DFT results

When the reaction C4H9S* → C4H8 + S* + H* at a full inhibitor layer of butanethiol (bound by BuSH + NH2* → C4H9S* + NH3; 3.8 per nm²) on amino-functionalized HfO2(001) (monoclinic phase, μ-NH2 coverage 3.8/nm², μ-OH coverage 3.8/nm²) (in-plane cell area 1.06 nm²) is calculated with ωB97M-V//r2SCAN+rVV10 (remark: r2SCAN+rVV10 missed its lab check on layers' densities and losses; a higher saddle may lie on the way; other bonds change too; the slab has a lower form), the activation barrier is 3.39 eV.
When the reaction Mo(MeCp)(CO)(NO)* + H2 → MoH(CO)(NO)* + MeCpH on amorphous MoO3 with 4.1 OH per nm² (a model of molybdenum's native oxide), carrying the product of Mo(MeCp)(CO)2(NO) → Mo(MeCp)(CO)(NO)* + CO (in-plane cell area 1.46 nm²) is calculated with optB88-vdW//r2SCAN+rVV10 (remark: not checked against measurements; a higher saddle may lie on the way; a lower path may exist; a spin crossing wasn't calculated; one patch of a glass that a learned potential made; the precursor's own reaction is doubtful), the transition-state energy relative to the adsorbed state is 1.72 eV and the ΔE_TS (vs. separated reactants) is 1.62 eV.
We ran r2SCAN+rVV10 on the reaction [C5H7O2]* + Mo(CO)6 → [C5H7O2]Mo(CO)5* + CO at a full inhibitor layer of acetylacetone (enol) (bound by Hacac → C5H7O2* + ½ H2; 3.4 per nm²) on bare TiN(100) surface (in-plane cell area 1.78 nm²) (remark: not checked against measurements; from a constrained structure, not a true saddle; its electronic state is in doubt) and found that its transition-state energy relative to the adsorbed state is 4.00 eV.
When the reaction O-H* + Mo(cht)(CO)3 → O-Mo(CO)3(cht·H)* (Mo(cht)(CO)3 = tricarbonyl(cycloheptatriene)molybdenum) on amorphous WO3 with 4.1 × 10¹⁴ OH/cm² (model of W native oxide) (in-plane cell area 1.46 nm²) is calculated with r2SCAN+rVV10 (remark: this method missed its lab check on barriers; a lower path may exist; one patch of a glass that a learned potential made), the transition-state energy relative to the adsorbed state is 0.99 eV and the ΔE_TS (vs. separated reactants) is 0.04 eV.
We ran rev-vdW-DF2//r2SCAN+rVV10 on the reaction MoO2(acac)2 → MoO2(acac)* + acac* (opening one of the surface's Si-Si bonds; MoO2(acac)2 = bis(acetylacetonato)dioxomolybdenum) on Si(100)-(2×1), with one H on each dimer atom (2.36 nm² cell) (remark: r2SCAN+rVV10 missed its lab check on barriers; a higher saddle may lie on the way; an unconfirmed saddle) and found that its transition-state energy relative to the adsorbed state is 1.63 eV and its ΔE_TS (vs. separated reactants) is 0.88 eV.
When the reaction O-H* + AsH3 → O-AsH2* + H2 (with that O pulled off the surface in the product's settled form, so that the unit has no bond to the surface) on non-crystalline Al2O3 with 7.2 surface OH groups per square nanometer (in-plane cell area 1.11 nm²) is calculated with ωB97M-V//r2SCAN+rVV10 (remark: r2SCAN+rVV10 missed its lab check on barriers; a lower path may exist; one patch of a glass that a learned potential made; the slab has a lower form), the transition-state energy relative to the adsorbed state is 2.23 eV and the ΔE_TS (vs. separated reactants) is 1.82 eV.
We ran optB88-vdW//r2SCAN+rVV10 on the reaction C6H5S* + H2 → PhSH + H* at a full inhibitor layer of benzenethiol (bound by PhSH → C6H5S* + ½ H2; 2.0 per nm²) on bare (110) face of tungsten (in-plane cell area 1.48 nm²) (remark: r2SCAN+rVV10 missed its lab check on layers' densities and losses; a lower path may exist; the products lie above the transition state) and found that its transition-state energy relative to the adsorbed state is 1.02 eV, its ΔE_TS (vs. separated reactants) is 0.93 eV and its largest barrier from a minimum on the path itself is 1.92 eV.
We ran HSE06-D3(BJ)//r2SCAN+rVV10 on the reaction MoO2Br* + H2 → MoHO2* + HBr on amorphous Ta2O5 with an OH density of 4.7 per nm², holding the product of O-H* + MoO2Br2 → O-MoO2Br* + HBr (in-plane cell area 1.27 nm²) (remark: not checked against measurements; one patch of a glass that a learned potential made; the adsorbed and transition states count from slightly different forms of the surface; the precursor's own reaction is doubtful; the slab has a lower form) and found that its transition-state energy relative to the adsorbed state is 1.57 eV.